| crystal | case | method | remark | result |
|---|---|---|---|---|
| O substituting for one Si atom in the outermost atomic layer of Si-terminated CoSi$_{2}$(111) | optimized geometry has O off its nominal site | BEEF-vdW on rescaled rev-vdW-DF2 geometries | the same calculation in rev-vdW-DF2 missed its lab check on pure metals; the thin clean slab is slightly more stable with its upper planes slid; reference state: in this small cell a structure with slid planes lies lower | seg. energy (ref. like site at depth 6.1 Å, negative favors this site) -1.40 eV |
| Co on the Al site at the coincidence interface between Al$_{3}$Sc(111) and O-terminated α-quartz SiO$_{2}$(0001) | solute occupying the most compressed Al site, one per 0.87 nm², surface cells matched 3:4, rotated by 30°, SiO$_{2}$ strained 1.7% and 1.7% | DFT-r2SCAN | not checked against measurements; an idealized interface, with no sites tried inside the SiO2; the partner has distorted; a lower structure may exist; the solute relaxes over 1 Å off that site | energy of the segregated solute minus that of the solute on a substitutional site in bulk Al$_{3}$Sc -0.47 eV |
| the gas-phase dissociative ionization e⁻ + SiBrI → SiI⁺ + Br + 2 e⁻ | - | B2GP-PLYP-D3(BJ)//ωB97X-D3(BJ) | not checked against measurements | E$_{th}$ (thermochemical, 0 K) 10.73 eV |
| gas-phase reaction e + BeI → I⁺ + Be + 2e | - | r²SCAN-D4//ωB97X-D3(BJ) | not checked against measurements | E$_{th}$ (thermochemical, 0 K) 13.11 eV |